Simulation summary

Task: estimate the hybrid DFT (HSE06) result for InS3Si (P-31m).
Answer: calculated bandgap 2.11 eV

Task: estimate the r2SCAN+U result for AcCrO4 (P2_1/c).
Answer: net spin moment 0.17 μ_B/atom

Task: estimate the vdW-DF3-opt2 result for NbTe3 (P21/m).
Answer: net spin moment 0.00 μ_B/atom

Task: estimate the Boltzmann equation in r2SCAN+U result for F6MgMnNi (P4_2nm) (temperature: 300) (remark: without scattering by spins).
Answer: mean phonon thermal conductivity κph at 300 K calculated using r2SCAN with a Hubbard U correction 8.20 W/m·K, lowest directional κL at 300 K (r2SCAN+U, phonon BTE) 7.54 W/m·K and r2SCAN+U Boltzmann-transport phonon thermal conductivity anisotropy factor (highest/lowest direction) at T = 300 K 1.26

Task: estimate the r2SCAN+rVV10 result for AlAs4GaHgSi (P-42_1m).
Answer: κL along a at 300 K (BTE, r2SCAN) 6.84 W/m·K, component of the lattice thermal conductivity tensor along b at 300 K (DFT-r2SCAN, BTE) 6.84 W/m·K, κph ∥ c (300 K, BTE, r2SCAN) 5.26 W/m·K, phonon mean free path at which the normalized cumulative κL reaches 0.5 (BTE with r2SCAN, T = 300 K) 81.6 nm, isotopically pure average lattice thermal conductivity at 300 K (r2SCAN, BTE) 6.36 W/m·K and four-phonon contribution to the total scattering rate of heat-carrying phonons at 300 K (BTE, r2SCAN) 17.2 %

Task: estimate the DFT (r2SCAN) result for AcBaH4 (P4/mmm).
Answer: mass per unit volume 5.41 g/cc, formation energy ΔEcp relative to the most competing phases 30 meV per atom, cohesive energy per atom 3.12 eV atom⁻¹ and DOS(EF) 0.30 per eV per atom

Q: What does DFT (PBEsol) give for ThPt4Si (P6/mmm)?
A: The mass per unit volume is 16.36 g/cc, the formation energy ΔEcp relative to the most competing phases is 129 meV per atom and the DOS(EF) is 0.43 per eV per atom.

Task: estimate the TASK result for BeSe2Zn (I-42d).
Answer: calculated min. direct gap minus Eg (TASK mGGA) 0.00 eV

Q: What does hybrid DFT (HSE06) give for O8ThTi3 (P2/c)?
A: The net spin moment is 0.00 μ_B/atom.

Task: estimate the DFT (r2SCAN) result for NaS2Sc (R-3m).
Answer: bulk elastic modulus 57 GPa

Task: estimate the r2SCAN+rVV10 result for the SSe2(110) surface (C2).
Answer: surface energy σ 0.18 J/m2

Task: estimate the Boltzmann equation in PET-MAD, on a structure that the potential relaxed and DFT didn't result for Ag2Cu2La4Te9Tl2 (C2/m) (temperature: 300).
Answer: directionally averaged lattice contribution to the thermal conductivity at 300 K (MLFF + BTE) 0.31 W/m·K, κL along the highest-κL direction (BTE, MLIP, 300 K) 0.41 W/m·K, lattice contribution to the thermal conductivity at 300 K, minimized over direction (Boltzmann equation, ML interatomic potential) 0.22 W/m·K, max/min LTC anisotropy at 300 K (MLIP-BTE) 1.85, directionally averaged lattice thermal conductivity κL of the isotopically pure crystal at 300 K from the phonon BTE with an ML potential 0.31 W/m·K and average phonon linewidth-to-frequency ratio at 300 K from the Boltzmann transport equation with a machine-learned interatomic potential 7.27 %

Q: What does DFT (PBEsol) give for the C8Ta3Ti7(203) surface (Pm)?
A: The surface energy σ is 2.20 J/m2.

Task: estimate the DFT (r2SCAN) result for GeO6Zr2 (Pbcn).
Answer: shear modulus 87 GPa and modulus of elasticity 226 GPa

Task: estimate the HSE06+D3 result for ordered WSe1.5S0.5 (P-6m2).
Answer: net spin moment 0.00 μ_B/atom

Task: estimate the r2SCAN+rVV10 result for MnTe7Y2 (Cmcm) (wavelength: 633, thickness: 10).
Answer: color coordinate a* 27, yellowness (b*) -1, CIE 1976 a,b chroma 27, solar absorptance of a flat surface 46 %, visible light transmission (VLT) at 10 nm film thickness 71 % and width of the hyperbolic energy window 1.78 eV

Q: What does DFT (r2SCAN) give for Ba3Bi6CaMg5 (P31m)?
A: The volume is 35.4 Å3/atom.

Task: estimate the hybrid DFT (HSE06) result for CaCuNbO6Ti (R3).
Answer: electronic part of the relative permittivity (εel) 5.23, lowest optical phonon frequency at Γ 73 cm^-1 and ω_max(Γ) with LO–TO splitting 880 cm^-1

Q: What does r2SCAN+U give for Ba3Mn7O10 (Pmmn)?
A: The maximum atomic magnetic moment μ_max is 4.23 Bohr magnetons, the μ0M is 0.00 T and the magnetic energy difference ΔE = E_other − EFM (lowest-energy other order) is -79 meV per magnetic atom.

Q: What does DFT (r2SCAN) give for AlLuO6Te (P312) (temperature: 300)?
A: The κph ∥ c (300 K, BTE, r2SCAN) is 11.48 W/m·K.

Q: What does r2SCAN, with independent particles give for Ta6Nb4O7 (P4/mmm)?
A: The extinction coefficient κ of the film at a wavelength of 193 nm is 2.13, the optical constant n of the film at a wavelength of 193 nm is 1.75 and the thickness giving an optical density (OD) of 3 at a wavelength of 193 nm is 50 nm.

Task: estimate the DFT (r2SCAN) result for CaN8Y7 (Fm-3m).
Answer: net spin moment 0.00 μ_B/atom

Q: What does DFT (r2SCAN) give for Mg2NPb (P6_3/mmc)?
A: The bulk elastic modulus is 69 GPa.

Task: estimate the hybrid DFT (HSE06) result for CaHfO3 (calcium hafnate) (R3c).
Answer: volume 13.0 Å3/atom